- Fe4Ta2O9 [C2]: r2SCAN+U+rVV10 magnetization M 0.00 μB/atom
- Hf2TiNbGa2 [P-3m1]: DFT (r2SCAN) magnetization M 0.00 μB/atom
- TiTa2VCr5 [Imm2]: DFT (r2SCAN) magnetization M 0.00 μB/atom
- Mg3Ga2O4 [P2_1/m]: DFT (r2SCAN) magnetization M 0.00 μB/atom